According to r²SCAN ΔSCF on r²SCAN+rVV10 geometries, a surface Ni atom (bonded to 4 Si, and to 2 C of the adsorbate; 0.2 Å above the adsorbate-free surface's top heavy atom) beside adsorbed MgCp2 (with a ligand detached from its metal) on clean NiSi(010) surface (indexed in Pnma with b as the shortest axis) (0.89 nm⁻² coverage) (remark: its lab check passed, but had no case like this; the thin slab distorts; the surface is metastable, as it has a lower form; partly dissociated, with a bond stretched by over 18%; at best metastable, as a reacted form is lower) has a core-level Ni 2p3/2 binding-energy shift (relative to the substrate's own line) of -0.69 eV, an initial-state part of the Ni 2p3/2 shift (relative to the substrate's own line) of -0.71 eV and a final-state (screening) part of the Ni 2p3/2 shift (relative to the substrate's own line) of 0.02 eV.

According to HSE06 ΔSCF on r²SCAN+rVV10 geometries, a Ni atom (in HNiS; bonded to S, and to 2 O of the surface) of the adsorbed product of the step O-Ni(C5H5)* + H2S → O-Ni(SH)* + CpH (earlier: NiCp2 binds at O-H and loses Cp as CpH) on SiO₂(101) (α-cristobalite, single SiOH: 4.9 nm⁻²) (0.61 nm⁻² coverage) (remark: not checked against measurements; the product may have lower forms; less sure, as electrons probably drifted into a level that the hole pulls down; about the mean of a spin-split line; functionals disagree widely; less sure for a transition metal in a compound) has a core-level Ni 2p3/2 binding-energy shift (relative to Ni bonded to 4 C in gaseous Ni(CO)4) of 0.40 eV.

At the r²SCAN ΔSCF on r²SCAN+rVV10 geometries level, a surface Ni atom (bonded to H and 9 Ni; level with the adsorbate-free surface's top heavy atom; one of 4 alike) beside the adsorbed product of the step H2 → H* + H* (H2 dissociates at a bond to H) on pristine Ni(111) (1.20 nm⁻² coverage) (remark: the product may have lower forms; about the mean of a spin-split line) shows a core-level Ni 2p3/2 binding-energy shift (relative to the substrate's own line) of -0.22 eV, an initial-state part of the Ni 2p3/2 shift (relative to the substrate's own line) of -0.39 eV and a final-state (screening) part of the Ni 2p3/2 shift (relative to the substrate's own line) of 0.17 eV.